Calculated properties

Crystal; Space group; System; Method; Remark; Result
NpAu2Si2; I4/mmm; -; hybrid DFT (HSE06); -; "DOS within ~0.2 eV of E_F 0.583 states/eV per atom; spin polarization near the Fermi level 70.44 %; largest atomic spin magnetic moment 3.705 μB"
(100)-oriented Ni2GaGe2 surface; Pmmn; d_slab = 8.0 Å; hybrid DFT (HSE06); -; DOS within ~0.2 eV of E_F 0.264 states/eV per atom
(10-10)-oriented Mn2Ga2Si surface; P-3m1; d_slab = 10.4 Å; HSEsol; -; "DOS within ~0.2 eV of E_F 0.288 states/eV per atom; spin polarization near the Fermi level -4.57 %; largest atomic spin magnetic moment 4.026 μB"
rutile vanadium dioxide; -; -; r²SCAN+rVV10; -; "DOS within ~0.2 eV of E_F 0.456 states/eV per atom; spin polarization near the Fermi level 100 %; largest atomic spin magnetic moment 1.117 μB"
(100)-oriented SrZn3 surface; Pmmn; d_slab = 10.7 Å; HISS; -; DOS within ~0.2 eV of E_F 0.406 states/eV per atom
(100)-oriented SrRuRhP2 surface; I-4m2; d_slab = 7.9 Å; hybrid DFT (HSE06); -; DOS within ~0.2 eV of E_F 0.251 states/eV per atom
Pd3NiSe8; C2/m; sheet, 2 layers; HSE06+D3(BJ); -; DOS within ~0.2 eV of E_F 0.324 states/eV per atom
(001)-oriented Ag6Al surface; I4/mmm; d_slab = 13.5 Å; DFT (PBEsol); -; DOS within ~0.2 eV of E_F 0.230 states/eV per atom
(010)-oriented WSi2C3 surface; Imm2; d_slab = 14.3 Å; DFT (r2SCAN); -; DOS within ~0.2 eV of E_F 0.261 states/eV per atom
(110)-oriented Sr2In3Bi2 surface; C2/m; d_slab = 9.5 Å; DFT (PBEsol); -; DOS within ~0.2 eV of E_F 0.445 states/eV per atom
(100)-oriented WRuNi2 surface; I4/mmm; d_slab = 5.4 Å; WC; -; DOS within ~0.2 eV of E_F 1.444 states/eV per atom
Cu2NiAsS4; I-42m; -; hybrid DFT (HSE06); -; DOS within ~0.2 eV of E_F 0.392 states/eV per atom
(001)-oriented Ir2Pt surface; Cmcm; d_slab = 9.6 Å; DFT-LDA; -; DOS within ~0.2 eV of E_F 1.380 states/eV per atom
(110)-oriented LuAu4 surface; I4/m; d_slab = 14.1 Å; DFT (r2SCAN); -; DOS within ~0.2 eV of E_F 0.332 states/eV per atom
(100)-oriented PtPd2Ag6 surface; C2/m; d_slab = 4.2 Å; DFT (PBEsol); doubtful; DOS within ~0.2 eV of E_F 0.453 states/eV per atom
Mg2NiGa3; -; (010) thin film, roughly 8 angstroms thick, using the ordered phase's crystallographic axes; DFT (r2SCAN); doubtful; DOS within ~0.2 eV of E_F 0.374 states/eV per atom
Ti4CO5; C2/m; -; OFR2; -; DOS within ~0.2 eV of E_F 0.398 states/eV per atom
SrMgAu5; I-4m2; -; hybrid DFT (HSE06); -; DOS within ~0.2 eV of E_F 0.308 states/eV per atom
MgScNi; P4/mmm; -; DFT (PBEsol); -; DOS within ~0.2 eV of E_F 0.677 states/eV per atom
(11-20)-oriented V4W surface; R-3m; d_slab = 8.5 Å; r²SCAN+SOC; -; DOS within ~0.2 eV of E_F 1.248 states/eV per atom
(0001)-oriented Fe3Pt surface; R-3m; d_slab = 5.2 Å; DFT (r2SCAN); -; "DOS within ~0.2 eV of E_F 0.629 states/eV per atom; spin polarization near the Fermi level -49.31 %; largest atomic spin magnetic moment 3.109 μB"
(001)-oriented Au2Pd3Sn2 surface; C2/m; d_slab = 19.6 Å; OFR2; -; DOS within ~0.2 eV of E_F 0.400 states/eV per atom
(010)-oriented FeNiSe4 surface; P21/c; d_slab = 11.6 Å; DFT (PBEsol); -; "DOS within ~0.2 eV of E_F 0.616 states/eV per atom; largest atomic spin magnetic moment 0.000 μB"
CaAl4; I4/mmm; (100) surface, 6.4 Å film; DFT (PBEsol); -; DOS within ~0.2 eV of E_F 0.544 states/eV per atom